formula  space group  case  functional  remark  result
ordered GaAs0.375Sb0.625  P1  P_Sb center (site 5 of 5), on 1 of 10 sublattice sites  DFT-HSE06  -  average DOS within approximately ±0.4 eV of the Fermi level 0.018 states/eV per atom
Ga4N3As  Pm  -  DFT-HSE06  doubtful: the k-points may have missed a band edge, or a crossing of bands  calculated energy separation between the highest filled and lowest empty states 0.136 eV
TaWMo2  Imm2  (010) surface, 4.5 Å film  DFT-PBEsol  -  work function φ 4.58 eV
CuNi2  C2/c  (001) slab, 4.0 Å thin film  DFT-HSE06  doubtful: the cells may be in different spin or electronic states, so their differences needn't come from the stated change  average DOS within approximately ±0.2 eV of the Fermi level 0.293 states/eV per atom; degree of spin polarisation around EF -17.55 %; maximum spin magnetic moment on a single atom 0.983 μB
AgAuMn  I4mm  (110) slab, 11.7 Å thin film  DFT-r2SCAN  doubtful  degree of spin polarisation around EF -22.76 %
ScCr2Te4  C2/m  (001) surface, 12.2 Å film  DFT-r2SCAN  -  average DOS within approximately ±0.2 eV of the Fermi level 0.393 states/eV per atom; degree of spin polarisation around EF 86.45 %; maximum spin magnetic moment on a single atom 3.777 μB
AlInYN3  P21  -  revPBE0  -  calculated largest Eg near the Fermi energy 3.885 eV; calculated energy separation between the highest filled and lowest empty states 3.885 eV
ZnPt2Sc  P4/mmm  -  PET-OMAD-S (machine-learned potential)  -  softest optical mode frequency at q = 0 (negative if unstable) 95.58 1/cm